Formula & Case & Theory & Remark & Result \\
\hline
amorphous-phase As$_{2}$Se$_{3}$ & reaction As-Se + NH3 → As-NH2 + H-Se of one molecule with one As-Se bond, at one 2.42 Å bond picked as typical, with the attacked As bonded to 3 Se, and the leaving Se to 2 As at an angle of 100° to the bond, before the molecule comes & r²SCAN+rVV10 & a learned potential made the glass & Bader charge on the attacked As atom 0.51 e; q$_{Bader}$(leaving Se) -0.33 e \\
centrosymmetric orthorhombic (Pbcn) HfO$_{2}$ with La dopants on 6.25% of the metal sites and dopant-compensating vacancies on 1.56% of the O sites & clamped to the polar phase's (111) plane at +2% biaxial strain, in its own lowest orientation, one quasi-random Hf30La2O63 cell & HSE06 on r²SCAN+rVV10 geometries & not checked against measurements & energy difference from the polar Pca2_1 film, E − E$_{film}$(Pca2_1) 10.8 meV per formula unit \\
Nb_i in amorphous W$_{2}$C & relaxed from the largest voids, mean over sites & PBEsol on r²SCAN geometries & the same calculation in r2SCAN missed its lab check; a learned potential made the glass; some hops end in hardly any well; single hops understate the barrier to diffusion & minimum migration energy for one hop 2.79 eV \\
vacancy of oxygen at the 180-degree domain wall on (010) in polar orthorhombic (Pca21) HfO$_{2}$ & with the tetragonal pattern kept and the polar layers in register, at -2% biaxial strain across the polar axis, charge +2, defect at (0.25, 0.75, 0.25) of the non-polar parent's cell, 3-fold O site, one defect per 52 Å² of wall, wall moving with oxygen staying in its cation tetrahedron & PBEsol on r²SCAN+rVV10 geometries & not checked against measurements; the periodic cell distorts the wall's potential step; the wall slides freely from some places; uncorrected for its images' field, which can attract the wall & highest overall energy barrier for domain-wall motion past the defect in the easier direction 0.858 eV; overall DW propagation barrier across the defect site (harder direction) 0.910 eV \\